First-principles data

Calculations on Sn2AuSeS3 (space group R-3m) with r2SCAN+rVV10 yield a gold electric field gradient (Vzz) of 42.2 ×10²¹ V/m², an asymmetry parameter of the electric field gradient at Au of 0.00, an Au quadrupolar coupling constant CQ (absolute value) of 558 MHz and a maximum gold nuclear quadrupole resonance (NQR) frequency of 279 MHz. Calculations on Sn2Ga2Au7Ag (space group I4/mmm) with DFT (r2SCAN) yield a silver electric field gradient (Vzz) of 0.59 ×10²¹ V/m² and an asymmetry parameter of the electric field gradient at Ag of 0.19. With DFT (r2SCAN), we obtain for GaBa8Ge2 (space group C2/m) a gallium electric field gradient (Vzz) of 2.15 ×10²¹ V/m², an asymmetry parameter of the electric field gradient at Ga of 0.28, a Ga quadrupolar coupling constant CQ (absolute value) of 8.90 MHz, a maximum gallium nuclear quadrupole resonance (NQR) frequency of 4.51 MHz, a germanium electric field gradient (Vzz) of 2.43 ×10²¹ V/m² and an asymmetry parameter of the electric field gradient at Ge of 0.66. Calculations on ZnPtRuNb (space group I-4m2) with DFT (r2SCAN) yield a platinum electric field gradient (Vzz) of 10.7 ×10²¹ V/m² and an asymmetry parameter of the electric field gradient at Pt of 0.00. With DFT (r2SCAN), we obtain for IrLa5Ge2N (space group Cmc21) an iridium electric field gradient (Vzz) of -35.4 ×10²¹ V/m², an asymmetry parameter of the electric field gradient at Ir of 0.26, an Ir quadrupolar coupling constant CQ (absolute value) of 699 MHz and a maximum iridium nuclear quadrupole resonance (NQR) frequency of 354 MHz. With r2SCAN+U+rVV10, we obtain for IrMnBr6 (space group P-31m) a manganese electric field gradient (Vzz) of -0.21 ×10²¹ V/m², a Mn quadrupolar coupling constant CQ (absolute value) of 1.69 MHz, a maximum manganese nuclear quadrupole resonance (NQR) frequency of 0.506 MHz, an iridium electric field gradient (Vzz) of -9.34 ×10²¹ V/m² and an asymmetry parameter of the electric field gradient at Ir of 0.00. Calculations on CuIr2Mg6 (space group P-3m1) with DFT (r2SCAN) yield an iridium electric field gradient (Vzz) of -3.47 ×10²¹ V/m², an asymmetry parameter of the electric field gradient at Ir of 0.00, an Ir quadrupolar coupling constant CQ (absolute value) of 68.4 MHz and a maximum iridium nuclear quadrupole resonance (NQR) frequency of 34.2 MHz. Calculations on Pd4AuHgAs (space group P4/mmm) with DFT (r2SCAN) yield a gold electric field gradient (Vzz) of -4.19 ×10²¹ V/m², an asymmetry parameter of the electric field gradient at Au of 0.00, an Au quadrupolar coupling constant CQ (absolute value) of 55.5 MHz, a maximum gold nuclear quadrupole resonance (NQR) frequency of 27.7 MHz, a mercury electric field gradient (Vzz) of -2.06 ×10²¹ V/m² and an asymmetry parameter of the electric field gradient at Hg of 0.00. With DFT (r2SCAN), we obtain for Ga3Ir (space group P42/mnm) an iridium electric field gradient (Vzz) of 4.53 ×10²¹ V/m², an asymmetry parameter of the electric field gradient at Ir of 0.64, an Ir quadrupolar coupling constant CQ (absolute value) of 89.4 MHz and a maximum iridium nuclear quadrupole resonance (NQR) frequency of 47.7 MHz. With DFT (r2SCAN), we obtain for Pt2PdV (space group P4/mmm) a platinum electric field gradient (Vzz) of -6.91 ×10²¹ V/m² and an asymmetry parameter of the electric field gradient at Pt of 0.33. With DFT (r2SCAN), we obtain for La3Pt2Ga9 (space group Immm) a platinum electric field gradient (Vzz) of 3.95 ×10²¹ V/m² and an asymmetry parameter of the electric field gradient at Pt of 0.39. Calculations on IrNiGe (space group Pnma) with DFT (r2SCAN) yield an iridium electric field gradient (Vzz) of 8.15 ×10²¹ V/m² and an asymmetry parameter of the electric field gradient at Ir of 0.16. Calculations on RuRh2Pt (space group I-4m2) with DFT (r2SCAN) yield a ruthenium electric field gradient (Vzz) of -0.47 ×10²¹ V/m², a Ru quadrupolar coupling constant CQ (absolute value) of 5.22 MHz, a maximum ruthenium nuclear quadrupole resonance (NQR) frequency of 1.57 MHz, a platinum electric field gradient (Vzz) of -1.32 ×10²¹ V/m² and an asymmetry parameter of the electric field gradient at Pt of 0.00. With DFT (r2SCAN), we obtain for PdIrRh2 (space group R-3m) an iridium electric field gradient (Vzz) of 4.50 ×10²¹ V/m², an asymmetry parameter of the electric field gradient at Ir of 0.00, an Ir quadrupolar coupling constant CQ (absolute value) of 88.7 MHz and a maximum iridium nuclear quadrupole resonance (NQR) frequency of 44.3 MHz. With DFT (r2SCAN), we obtain for Pt2AuIn (space group Pmmm) a platinum electric field gradient (Vzz) of 9.87 ×10²¹ V/m², an asymmetry parameter of the electric field gradient at Pt of 0.70, a gold electric field gradient (Vzz) of 8.31 ×10²¹ V/m², an asymmetry parameter of the electric field gradient at Au of 0.62, an Au quadrupolar coupling constant CQ (absolute value) of 110 MHz and a maximum gold nuclear quadrupole resonance (NQR) frequency of 58.3 MHz. Calculations on Ir2HfAl (space group P4/mmm) with DFT (r2SCAN) yield an iridium electric field gradient (Vzz) of -4.23 ×10²¹ V/m², an asymmetry parameter of the electric field gradient at Ir of 0.00, an Ir quadrupolar coupling constant CQ (absolute value) of 83.4 MHz, a maximum iridium nuclear quadrupole resonance (NQR) frequency of 41.7 MHz and a hafnium electric field gradient (Vzz) of -8.63 ×10²¹ V/m². Calculations on TaCoAu (space group I4mm) with DFT (r2SCAN) yield a gold electric field gradient (Vzz) of -12.3 ×10²¹ V/m², an asymmetry parameter of the electric field gradient at Au of 0.09, an Au quadrupolar coupling constant CQ (absolute value) of 163 MHz and a maximum gold nuclear quadrupole resonance (NQR) frequency of 81.6 MHz. With DFT (r2SCAN), we obtain for PtCu3Zn4 (space group Pmma) a platinum electric field gradient (Vzz) of 7.77 ×10²¹ V/m² and an asymmetry parameter of the electric field gradient at Pt of 0.28. With DFT (r2SCAN), we obtain for ZnPdIrMg (space group Pmmm) an iridium electric field gradient (Vzz) of -7.12 ×10²¹ V/m² and an asymmetry parameter of the electric field gradient at Ir of 0.58. Calculations on TaNiAu (space group C2/m) with DFT (r2SCAN) yield a gold electric field gradient (Vzz) of -4.44 ×10²¹ V/m², an asymmetry parameter of the electric field gradient at Au of 0.89, an Au quadrupolar coupling constant CQ (absolute value) of 58.7 MHz and a maximum gold nuclear quadrupole resonance (NQR) frequency of 33.0 MHz. With DFT (r2SCAN), we obtain for PtRhTaTi (space group I-4m2) a tantalum electric field gradient (Vzz) of 4.32 ×10²¹ V/m². Calculations on IrNiSi2 (space group Pmm2) with DFT (r2SCAN) yield an iridium electric field gradient (Vzz) of -13.5 ×10²¹ V/m² and an asymmetry parameter of the electric field gradient at Ir of 0.81. Calculations on Ca2Rh4PtB4 (space group Fmmm) with DFT (r2SCAN) yield a platinum electric field gradient (Vzz) of 24.2 ×10²¹ V/m² and an asymmetry parameter of the electric field gradient at Pt of 0.60. Calculations on Pt2Ru3V3 (space group Pmmm) with DFT (r2SCAN) yield a platinum electric field gradient (Vzz) of -3.69 ×10²¹ V/m² and an asymmetry parameter of the electric field gradient at Pt of 0.63.